DFT results

Compound, System, Functional, Remark, Core-level Hf 4f7/2 binding-energy shift (relative to the substrate's own line) [eV]
fluorinated m-HfO₂(1̄11) slab with 18.3 F atoms per nm² of surface, "surface Hf atom (bonded to 3 O and 4 F, and to F of the adsorbate; 2.2 Å below the adsorbate-free surface's top heavy atom) beside intact adsorbed SiF4, adsorption density 0.76 nm⁻²", HSE06 ΔSCF on r2SCAN+rVV10 geometries, "its lab check passed, but had no case like this; the surface is metastable, as it has a lower form; less sure for a transition metal in a compound", 1.15